Simulation summary

Q: What does r2SCAN give for orthorhombic ZrAg<sub>2</sub>SSe<sub>2</sub> (Cmc2<sub>1</sub>)?
A: The enthalpy of formation is -0.79 eV atom⁻¹.

Q: What does HSE06 give for BaLaN (P4/nmm) (remark: doubtful: it includes the strain energy of another functional's geometry)?
A: The enthalpy of formation is -0.79 eV atom⁻¹.